[r²SCAN+D3(BJ)] hafnium zirconium selenide HfZrSe4 (P2/c, #13), free-standing 2D crystal, 1 layer (remark: doubtful): conduction-band effective mass = 0.38 m_0
[DFT (PBEsol)] scandium aluminum indium nitride Sc4AlInN6 (Cmmm, #65) (remark: doubtful): conduction-band effective mass = 0.25 m_0
[PW91] Na6O2BrCl (Fm-3m, #225): conduction-band effective mass = 0.34 m_0
[PBE+D3(BJ)] InGaAl2O6 (Cm): conduction-band effective mass = 0.29 m_0
[PBE+D3] magnesium cadmium mercury sulfide Mg2CdHg2S5 (I-4m2, #119): conduction-band effective mass = 0.15 m_0
[GLLB-SC] Cd2Zn8S8TeSe (Pm): conduction-band effective mass = 0.18 m_0
[GFN1-xTB (tight binding)] SnSi2Ge3C6 (Cm, #8): conduction-band effective mass = 0.41 m_0
[PBE+D3(BJ)] rhombohedral BiI3 (R-3), sheet, 1 layer: conduction-band effective mass = 0.37 m_0
[SCAN] Sn2GeSi5 (P1) (remark: doubtful): conduction-band effective mass = 0.19 m_0
[LDA (VWN)] yttrium lutetium chloride YLuCl6 (C2, #5) (remark: doubtful): conduction-band effective mass = 1.16 m_0
[r2SCAN meta-GGA] LaY2TaO7 (Cmcm) (remark: doubtful): conduction-band effective mass = 1.71 m_0
[WC] cesium potassium silver oxide CsKAg2O2 (Immm, #71): conduction-band effective mass = 0.48 m_0
[GLLB-SC] BaSbCl (Cc, #9): conduction-band effective mass = 0.35 m_0
[r2SCAN meta-GGA] Sc3In2N5 (Immm) (remark: doubtful): conduction-band effective mass = 0.51 m_0
[r²SCAN+rVV10] orthorhombic GeS (Pnma), sheet, 3 layers: conduction-band effective mass = 1.43 m_0
[optB88-vdW] 1T-hafnium(IV) selenide, free-standing 2D crystal, 4 layers: conduction-band effective mass = 0.35 m_0